DFT results

Formula & Symmetry & Theory & Remark & CBM effective mass [m_e] \\
\hline
CaZrO$_3$ & P3m1 & DFT (LDA) & doubtful & 1.25 \\
In4Ga4As7P & Pm & DFT (r2SCAN) & - & 0.03 \\
ordered Cs$_2$Te$_{2.5}$Se$_{0.5}$ & Cm & DFT (PBE) & - & 0.44 \\
CdAlInTe$_4$ & I$\bar{4}$ & DFT (PBE) & - & 0.13 \\